1. interstitial H near the interface of HfO2/SiO2 on Si(001), 1.0 Å into the Si from interface 1, the upper (001) face of Si against SiO2, bonded to 2 Si at charge +1, bonded to 1 Si at charge -1: HSE06 hybrid DFT (remark: one site in one model; shallow levels aren't counted; probably a metastable form; its depth differs with its charge) stable charge state at the Si VBM 1 e, equilibrium charge state at E_F = E_C in Si -1 e
2. amorphous MgSiO3, reaction Si-O + HF → Si-F + H-O of one molecule with one Si-O bond, at one 1.59 Å bond picked for a low transition state, with the attacked Si bonded to 4 O, and the leaving O to 1 Si and 2 Mg at angles of 90° and 135° to the bond: transition-state theory on r2SCAN+rVV10 (remark: not checked against measurements; a learned potential made the glass; other bonds change too; the search is unsure in glasses with a metal; the highest of 2 saddles; the attacked bond doesn't fully break; counted from a lower form of the glass; no tunnelling or back reaction) reaction rate per bond at 400 °C in equilibrium with a gas reservoir at 1 bar (log10 of the value in s⁻¹) 6.3, reaction rate per bond at 900 °C in equilibrium with a gas reservoir at 1 bar (log10 of the value in s⁻¹) 6.3
3. (101) face of alpha-cristobalite SiO2 carrying 4.9 hydroxyls per square nanometre as single silanols, adsorbed product of the step O-Hf(C5H5)(NMe2)2* + HCOOH → O-Hf(C5H5)(NMe2)(O2CH)* + HNMe2 (earlier: HfCp(NMe2)3 binds at O-H and loses NMe2 as HNMe2), surface coverage 0.61 nm⁻²: r2SCAN on r2SCAN+rVV10 geometries (remark: the product may have lower forms) E_vac(with adsorbate) − E_vac(without adsorbate) -0.49 eV
4. gas-phase ion-pair formation e⁻ + AlMe(CF3) → Al(CF3)⁺ + CH3⁻ + e⁻: ωB97M-V//ωB97X-D3(BJ) (remark: not checked against measurements) thermochemical threshold at 0 K 10.28 eV
5. adlayer of NiCp on Si-terminated NiSi2(111), in-plane cell area 1.54 nm²: rev-vdW-DF2 (remark: not checked against measurements; at best metastable in rev-vdW-DF2) integral formation energy per adsorbate at 3.3 nm⁻², Ni(s)/CH4(g)/H2(g) references 5.01 eV, integral formation energy per adsorbate at 5.9 nm⁻², Ni(s)/CH4(g)/H2(g) references 6.09 eV
6. aqueous cleavage of the Si-N bond of Si(NH2)3-NH2 (a cluster model of silicon nitride) by water (helped by acetic acid), 3 added explicit waters, c(etchant) = 1 mol/L, along the associative path: ωB97M-V/C-PCM//B3LYP-D4 (remark: this method missed its lab check) Gibbs free energy of the reactant complex relative to the separated reactants at 25 °C 21.7 kJ/mol, activation free energy from the separated reactants to the first transition state (Si–O bond formation) at 25 °C 36.6 kJ/mol, G_rel of the 1st intermediate (adduct, T = 25 °C, referenced to separated reactants) 12.8 kJ/mol, relative free energy at 25 °C of the adduct formed as the second intermediate, with the sum of the isolated reactants set to zero 1.2 kJ/mol, free energy of adduct intermediate IM3 with respect to the isolated reactants at 25 °C -4.2 kJ/mol, free energy of the H-transfer transition state TS3 relative to the isolated reactants at 25 °C 5.1 kJ/mol
7. a single Ru adatom on Cu(110) under 1.5% of biaxial compression: transition-state theory on PBEsol with r2SCAN+rVV10's prefactor (remark: not checked against measurements) hopping rate per path in the second easiest direction at 25 °C 2.1e-26 s⁻¹, hopping rate per path in the second easiest direction at 100 °C 1.1e-18 s⁻¹, hopping rate per path in the second easiest direction at 250 °C 6.7e-10 s⁻¹, hopping rate per path in the second easiest direction at 400 °C 5e-05 s⁻¹
8. regular Si-O bond near the interface of HfO2/SiO2 on Si0.75Ge0.25(001) strained to Si, 0.5 Å into the amorphous SiO2 from interface 1, the upper (001) face of Si0.75Ge0.25 against SiO2, total charge 0, reaction: Si-O + H2O → Si-OH + H-O: r2SCAN meta-GGA (remark: one path at one site in one model; the end differs between HSE06 and r2SCAN; only H's modes are counted; not checked against measurements) ΔZPE of the forward barrier for H -0.135 eV, ΔE_ZPE‡ (forward, D) -0.095 eV, zero-point energy correction to the reverse barrier for hydrogen -0.132 eV, zero-point correction to the reverse barrier with deuterium -0.093 eV, zero-point vibrational energy (ZPVE) correction to the energy of reaction, with H -0.003 eV, zero-point energy correction to the reaction energy, with deuterium -0.002 eV